Simulation summary

crystal  case  functional  remark  result
bare Mo(110) slab  MoO2Cl2 adsorbed on a full inhibitor layer of methanesulfonic acid (bound by MeSO3H → CH3SO3* + ½ H2; 5.9 per nm²), less one molecule per cell,, 1.54 nm² surface unit cell  transition-state theory on optB88-vdW//r²SCAN+rVV10  not checked against measurements; the reference layer relaxed to a lower form; with estimated vibrations  Arrhenius E_a for molecular desorption at 400 °C 1.20 eV; log10 of the first-order rate constant for molecular desorption in s⁻¹ at 250 °C 6.6; log10 of the first-order rate constant for molecular desorption in s⁻¹ at 400 °C 9.2; log10 of the first-order rate constant for molecular desorption in s⁻¹ at 550 °C 10.8
amorphous Si3N4 with 4.3 NH2 and 4.3 NH per nm²  bis(ethylcyclopentadienyl)ruthenium adsorbed on a full inhibitor layer of acetic acid (bound by AcOH + NH2* → C2H3O2* + NH3; 4.3 per nm²), 1.16 nm² cell  transition-state theory on HSE06-D3(BJ)//r²SCAN+rVV10  not checked against measurements; one patch of a glass that a learned potential made; the slab has a lower form; with estimated vibrations  Arrhenius E_a for molecular desorption at 250 °C 0.69 eV; log10 of the first-order rate constant for molecular desorption in s⁻¹ at 150 °C 9.9; log10 of the first-order rate constant for molecular desorption in s⁻¹ at 250 °C 11.6; log10 of the first-order rate constant for molecular desorption in s⁻¹ at 350 °C 12.6
bare W(110)  H2 adsorbed, 1.13 nm² cell  transition-state theory on optB88-vdW//r²SCAN+rVV10  not checked against measurements; the adsorbed molecule has a nearly broken bond  Arrhenius E_a for molecular desorption at 250 °C 0.30 eV; log10 of the first-order rate constant for molecular desorption in s⁻¹ at 150 °C 11.1; log10 of the first-order rate constant for molecular desorption in s⁻¹ at 250 °C 11.8; log10 of the first-order rate constant for molecular desorption in s⁻¹ at 350 °C 12.3; log10 of the first-order rate constant for molecular desorption in s⁻¹ at 450 °C 12.6
AlN(0001) with 75% of the surface Al atoms bearing NH2 and 25% bearing NH3  bis(cyclopentadienyl)ruthenium adsorbed, 1.00 nm² surface unit cell  transition-state theory on r²SCAN+rVV10  not checked against measurements; the polar slab has an unscreened field  Arrhenius E_a for molecular desorption at 250 °C 0.45 eV; log₁₀ of the Arrhenius prefactor for desorption of the intact molecule, in s⁻¹, at 250 °C 16.2; log10 of the first-order rate constant for molecular desorption in s⁻¹ at 150 °C 10.8; log10 of the first-order rate constant for molecular desorption in s⁻¹ at 250 °C 11.9; log10 of the first-order rate constant for molecular desorption in s⁻¹ at 350 °C 12.6; log10 of the first-order rate constant for molecular desorption in s⁻¹ at 450 °C 13.0
Si-CH3-terminated amorphous SiO2 (4.1 groups per nm²)  butanethiol adsorbed, 1.45 nm² surface unit cell  transition-state theory on rev-vdW-DF2//r²SCAN+rVV10  not checked against measurements; one patch of a glass that a learned potential made; the slab may have a lower form  Arrhenius E_a for molecular desorption at 250 °C 0.45 eV; log10 of the first-order rate constant for molecular desorption in s⁻¹ at 150 °C 11.4; log10 of the first-order rate constant for molecular desorption in s⁻¹ at 250 °C 12.5
bare Ru(0001) slab  bis(ethylcyclopentadienyl)ruthenium adsorbed on a full inhibitor layer of benzenethiol (bound by PhSH → C6H5* + S* + ½ H2; 1.9 per nm²), 1.57 nm² surface unit cell  transition-state theory on rev-vdW-DF2//r²SCAN+rVV10  not checked against measurements; with estimated vibrations  Arrhenius E_a for molecular desorption at 250 °C 0.66 eV; log10 of the first-order rate constant for molecular desorption in s⁻¹ at 150 °C 10.4; log10 of the first-order rate constant for molecular desorption in s⁻¹ at 250 °C 11.9; log10 of the first-order rate constant for molecular desorption in s⁻¹ at 350 °C 12.9
amorphous Al2O3 with 7.2 OH per 100 Å² of surface  HfCl4 adsorbed on a full inhibitor layer of (dimethylamino)trimethylsilane (bound by SiMe3(NMe2) + H* → SiC3H9* + C2H7N; 2.7 per nm²), less one molecule per cell,, 1.11 nm² surface unit cell  transition-state theory on ωB97M-V//r²SCAN+rVV10  not checked against measurements; one patch of a glass that a learned potential made; the slab has a lower form; with estimated vibrations  Arrhenius E_a for molecular desorption at 250 °C 1.96 eV; log10 of the first-order rate constant for molecular desorption in s⁻¹ at 150 °C -5.0; log10 of the first-order rate constant for molecular desorption in s⁻¹ at 250 °C -0.5; log10 of the first-order rate constant for molecular desorption in s⁻¹ at 350 °C 2.5
H/O/TiN(111) with a full O layer on the next-layer N sites and an H:O ratio of 1:3, H sitting on O  HfCl4 adsorbed, 0.93 nm² surface unit cell  transition-state theory on optB88-vdW//r²SCAN+rVV10  not checked against measurements; includes a surface proton's move  Arrhenius E_a for molecular desorption at 250 °C 1.29 eV; log10 of the first-order rate constant for molecular desorption in s⁻¹ at 150 °C 2.7; log10 of the first-order rate constant for molecular desorption in s⁻¹ at 250 °C 5.6; log10 of the first-order rate constant for molecular desorption in s⁻¹ at 350 °C 7.6; log10 of the first-order rate constant for molecular desorption in s⁻¹ at 450 °C 9.0
hydroxylated monoclinic ZrO2(-111), with 4.5 bridging OH per nm²  HfCl4 adsorbed on a full inhibitor layer of butanal (bound by butanal + H* → C4H9O*; 3.0 per nm²), less one molecule per cell,, 1.33 nm² cell  transition-state theory on rev-vdW-DF2//r²SCAN+rVV10  not checked against measurements; with estimated vibrations  Arrhenius E_a for molecular desorption at 250 °C 2.35 eV; log10 of the first-order rate constant for molecular desorption in s⁻¹ at 150 °C -10.7; log10 of the first-order rate constant for molecular desorption in s⁻¹ at 250 °C -5.3; log10 of the first-order rate constant for molecular desorption in s⁻¹ at 350 °C -1.7
amorphous Ta2O5 with 4.7 OH per 100 Å² of surface  tetrakis(dimethylamido)molybdenum adsorbed, 1.27 nm² surface unit cell  transition-state theory on HSE06-D3(BJ)//r²SCAN+rVV10  not checked against measurements; one patch of a glass that a learned potential made; the slab has a lower form  Arrhenius E_a for molecular desorption at 250 °C 1.30 eV; log10 of the first-order rate constant for molecular desorption in s⁻¹ at 150 °C 9.0; log10 of the first-order rate constant for molecular desorption in s⁻¹ at 250 °C 12.0
bare C54-TiSi2(001)  bis(tert-butylimido)bis(dimethylamido)molybdenum adsorbed, 1.57 nm² cell  transition-state theory on r²SCAN+rVV10  not checked against measurements; includes a rearrangement of the surface; the adsorbed molecule has a nearly broken bond; the slab has a lower form  Arrhenius E_a for molecular desorption at 250 °C 3.67 eV; log₁₀ of the Arrhenius prefactor for desorption of the intact molecule, in s⁻¹, at 250 °C 24.6; log10 of the first-order rate constant for molecular desorption in s⁻¹ at 150 °C -19.2; log10 of the first-order rate constant for molecular desorption in s⁻¹ at 250 °C -10.8; log10 of the first-order rate constant for molecular desorption in s⁻¹ at 350 °C -5.2; log10 of the first-order rate constant for molecular desorption in s⁻¹ at 450 °C -1.1
Mo native oxide, modeled as a-MoO3 with 4.1 OH/nm²  bis(acetylacetonato)dioxomolybdenum adsorbed, 1.46 nm² surface unit cell  transition-state theory on rev-vdW-DF2//r²SCAN+rVV10  not checked against measurements; one patch of a glass that a learned potential made  Arrhenius E_a for molecular desorption at 250 °C 1.47 eV; log10 of the first-order rate constant for molecular desorption in s⁻¹ at 150 °C 1.6; log10 of the first-order rate constant for molecular desorption in s⁻¹ at 250 °C 5.0; log10 of the first-order rate constant for molecular desorption in s⁻¹ at 350 °C 7.3; log10 of the first-order rate constant for molecular desorption in s⁻¹ at 450 °C 8.9